R3m InGaZnO4 with Ti substituted for 4% of the Zn atoms (4.9×10²⁰ cm⁻³), crystal with Ga and Zn in separate layers, periodic array of neutral dopants, at the undoped r2SCAN lattice by r2SCAN (remark: not checked against measurements) => average relative lattice constant change expected on relaxing the supercell 0.170 %, lattice strain Δc/c₀ at zero stress 0.216 %, relative linear expansion perpendicular to c expected on cell optimization 0.147 %, (Δa/a)/N_dopant 3.47 Å^3, computed lattice-strain component of ΔEg upon doping -0.021 eV